First-principles data

NaSrSb (P-62m) by BEEF-vdW => D_calc 3.91 g/cm^3
PdSb2 (Pnnm) by DFT-r2SCAN => D_calc 8.10 g/cm^3, formation energy ΔE_cp relative to the most competing phases -42 meV/atom, cohesive energy of the solid 3.41 eV per atom, electronic density of states at the Fermi level N(E_F) 0.41 per eV per atom; vs experiment: PdSb2 (pyrite, Pa-3): density = 8.625 g/cm³ (298 K)
Li2EuCu2Ge2 (R-3m) by DFT-PBE => D_calc 5.89 g/cm^3, formation energy ΔE_cp relative to the most competing phases 22 meV/atom, cohesive energy of the solid 3.20 eV per atom, electronic density of states at the Fermi level N(E_F) 0.73 per eV per atom
KLiMgSi (F-43m) by DFT-r2SCAN => D_calc 1.92 g/cm^3, formation energy ΔE_cp relative to the most competing phases 247 meV/atom, cohesive energy of the solid 2.15 eV per atom
LiScO (P4/nmm) by vdW-DF3-opt2 => D_calc 2.94 g/cm^3, electronic density of states at the Fermi level N(E_F) 0.427 per eV per atom
NdRu2BeGa2 (P4/mmm) by DFT-PBE => D_calc 8.04 g/cm^3, formation energy ΔE_cp relative to the most competing phases 0 meV/atom, electronic density of states at the Fermi level N(E_F) 0.40 per eV per atom
BaCrO3 (Cc) by r²SCAN+U+rVV10 => D_calc 5.77 g/cm^3
wurtzite MnO (P6_3mc) by r²SCAN+U => D_calc 4.43 g/cm^3, formation energy ΔE_cp relative to the most competing phases -59 meV/atom; vs experiment: MnO (manganosite, Fm-3m): density = 5.44 g/cm³
MoAl4 (C2) by DFT-r2SCAN => D_calc 4.47 g/cm^3, formation energy ΔE_cp relative to the most competing phases 33 meV/atom, cohesive energy of the solid 4.27 eV per atom, electronic density of states at the Fermi level N(E_F) 0.33 per eV per atom; vs experiment: MoAl4 (Cm): density = 4.287 g/cm³ (X-ray)
Li2LuScO4 (P2_1/m) by DFT-r2SCAN => D_calc 5.66 g/cm^3, formation energy ΔE_cp relative to the most competing phases 27 meV/atom, cohesive energy of the solid 6.05 eV per atom
LiGaB2O5 (P-1) by DFT-r2SCAN => D_calc 3.63 g/cm^3, formation energy ΔE_cp relative to the most competing phases 65 meV/atom, cohesive energy of the solid 5.84 eV per atom
EuSiF6 (R-3) by DFT-PBE => D_calc 3.58 g/cm^3, formation energy ΔE_cp relative to the most competing phases -44 meV/atom, cohesive energy of the solid 5.10 eV per atom
Ta4MoC5 (I4/m) by DFT-r2SCAN => D_calc 13.31 g/cm^3, formation energy ΔE_cp relative to the most competing phases 57 meV/atom, cohesive energy of the solid 8.08 eV per atom, electronic density of states at the Fermi level N(E_F) 0.32 per eV per atom
NiZr2N2 (I4/mmm) by DFT-r2SCAN => D_calc 5.80 g/cm^3, formation energy ΔE_cp relative to the most competing phases 641 meV/atom, cohesive energy of the solid 6.03 eV per atom, electronic density of states at the Fermi level N(E_F) 0.54 per eV per atom
Mn2Hf2Ta2O11 (C2/m) by DFT-PBE => D_calc 7.14 g/cm^3, cohesive energy of the solid 6.90 eV per atom
WO3 (P4/nmm) by DFT-r2SCAN => D_calc 6.90 g/cm^3, formation energy ΔE_cp relative to the most competing phases 10 meV/atom, cohesive energy of the solid 6.43 eV per atom; vs experiment: WO3 (P21/c): density = 7.16 g/cm³ (specific gravity), cohesive energy = 2439.8 kJ/mol (enthalpy of atomisation at 298.15 K)
LiCr2BO8 (P-4) by DFT-r2SCAN => D_calc 2.36 g/cm^3, formation energy ΔE_cp relative to the most competing phases 27 meV/atom, cohesive energy of the solid 5.10 eV per atom
(As4S4)2(SBr2) (P1) by r²SCAN+D4 => D_calc 3.26 g/cm^3, formation energy ΔE_cp relative to the most competing phases 110 meV/atom
delafossite CuAlO2 (R-3m) by DFT-r2SCAN => D_calc 5.14 g/cm^3, formation energy ΔE_cp relative to the most competing phases -30 meV/atom, cohesive energy of the solid 5.58 eV per atom; vs experiment: density = 5.104 g/cm³ (rhombohedral, X-ray)
MoS2Br12 (C2/m) by r²SCAN+U+rVV10 => D_calc 3.44 g/cm^3, formation energy ΔE_cp relative to the most competing phases 45 meV/atom
Eu3As2O6 (R-3m) by DFT-r2SCAN => D_calc 6.93 g/cm^3, cohesive energy of the solid 5.06 eV per atom, electronic density of states at the Fermi level N(E_F) 0.16 per eV per atom
VRh (Pm-3m) by DFT-r2SCAN => D_calc 9.17 g/cm^3, formation energy ΔE_cp relative to the most competing phases 145 meV/atom, cohesive energy of the solid 5.35 eV per atom, electronic density of states at the Fermi level N(E_F) 1.08 per eV per atom
Fe2ClF5 (Imm2) by r²SCAN+U => D_calc 3.51 g/cm^3, formation energy ΔE_cp relative to the most competing phases 51 meV/atom
Li7PH4 (I4/mmm) by DFT-r2SCAN => D_calc 1.13 g/cm^3, formation energy ΔE_cp relative to the most competing phases 39 meV/atom, cohesive energy of the solid 2.52 eV per atom